Calculations on Co8GaO4(PO4)3F4 (space group P1) with r2SCAN+U yield a magnetic moment of 0.00 μB/atom.
Calculations on Ru2SiB2 (space group I4/mmm) with DFT (r2SCAN) yield a formation energy of -0.46 eV/atom.
Calculations on Fe5La3O12 (space group Ia-3d) with HSE06, on the structure from r2SCAN yield an electronic permittivity in HSE06 of 4.68.
Calculations on Pb5Li2Cl12 (space group C2/m) with r2SCAN+rVV10 yield a density of 4.78 g/cm³, an energy above competing phases of 50 meV/atom and a cohesive energy of 3.37 eV/atom.